First-principles data

Task: estimate the RPBE//r2SCAN+rVV10 result for the ligand transfer F* + CCl4 → Cl* + CFCl3, which hands Cl to a top Zr atom (originally bonded to 5 F and 3 O) on fluorinated monoclinic ZrO2(-111) surface at a F coverage of 18.0 nm⁻² (1.33 nm² surface cell) (remark: r2SCAN+rVV10 missed its lab check on barriers; the saddle may be that of another motion; the starting site has a lower form; the surface is metastable, as it has a lower form).
Answer: activation barrier (from the adsorbed state) 1.29 eV, transition-state energy (relative to the separated reactants) 1.62 eV and reverse barrier (from an intermediate) 0.29 eV

Q: What does optB88-vdW//rev-vdW-DF2 give for the reaction CH3CH2I* → CH2CH2I* + H* on Rh(111) precovered with 1.9 acac per nm² (1.57 nm² cell, acac: acetylacetonate) (remark: the same calculation in rev-vdW-DF2 missed its lab check on clean surfaces' barriers; an adsorbed state may be short-lived)?
A: The reverse activation barrier from the separately adsorbed products is 0.63 eV.